First-principles data

galena (PbS) in Fm-3m, #225 | the study of doping limits (r²SCAN, against HSE06's band edges) | upper limit of the Fermi level under n-type doping, measured down from the CBM: -0.19 eV | p-type Fermi-level pinning energy above the valence-band maximum: -0.48 eV
chalcopyrite AgGaS2 | the study of doping limits (r²SCAN, against HSE06's band edges) | upper limit of the Fermi level under n-type doping, measured down from the CBM: 0.61 eV | p-type Fermi-level pinning energy above the valence-band maximum: -0.15 eV | doping limit (lesser of n-type and p-type): -0.15 eV
Zn2SnSiAs4 in I-4, #82 | the study of doping limits (r²SCAN, against HSE06's band edges) | upper limit of the Fermi level under n-type doping, measured down from the CBM: 0.19 eV | p-type Fermi-level pinning energy above the valence-band maximum: -0.21 eV
Zn4BeS5 in I-4 | the study of doping limits (r²SCAN, against HSE06's band edges) | upper limit of the Fermi level under n-type doping, measured down from the CBM: 0.57 eV
Cd3Se2S in Cc, #9 | the study of doping limits (r²SCAN, against HSE06's band edges) | upper limit of the Fermi level under n-type doping, measured down from the CBM: -0.984 eV | p-type Fermi-level pinning energy above the valence-band maximum: -0.12 eV
Cu2ZnGeSeS3 in Cm | the study of doping limits (r²SCAN, against HSE06's band edges) | upper limit of the Fermi level under n-type doping, measured down from the CBM: 0.74 eV | p-type Fermi-level pinning energy above the valence-band maximum: 0.13 eV | higher of the two doping limits, each measured into the gap from its band edge: 0.74 eV
foordite (SnNb2O6) | the study of doping limits (r²SCAN, against HSE06's band edges) | upper limit of the Fermi level under n-type doping, measured down from the CBM: 0.32 eV
sodium samarium telluride (NaSmTe2) in R-3m, #166 | the study of doping limits (r²SCAN+rVV10, against HSE06's band edges) | upper limit of the Fermi level under n-type doping, measured down from the CBM: -0.50 eV | p-type Fermi-level pinning energy above the valence-band maximum: 0.09 eV | doping limit (lesser of n-type and p-type): -0.50 eV